Simulation summary

PBEsol on HSE06 geometries predicts that Au on Al's site in wurtzite AlN (P63mc) (charge +2, spin 1, about C3v symmetry, nucleus: Al with 4 N at 1.87 to 1.96 Å, 3.11 Å from the atom with the most spin, mean of 3 alike) has a quadrupole coupling eQVzz/h of ²⁷Al of 5.71 MHz and a net spin on the atom (in its Voronoi cell) of 0.003 electrons.